{"compound": "bare m-HfO2(001) surface", "system": "surface Hf atom (bonded to 5 O, and to F of the adsorbate; 0.8 Å below the adsorbate-free surface's top heavy atom) beside reacted F2 (split into 2 × F (on Hf)), adsorbate coverage of 0.95 per nm²", "method": "HSE06 ΔSCF on r2SCAN+rVV10 geometries", "remark": "its lab check passed, but had no case like this; the surface is metastable, as it has a lower form; its calibration, in a metal, may not carry over; other products may be lower; less sure for a transition metal in a compound", "binding energy E_b of the hafnium 4f7/2 level with respect to the vacuum level of the surface without adsorbates (calibrated to one measured line) [eV]": 22.08}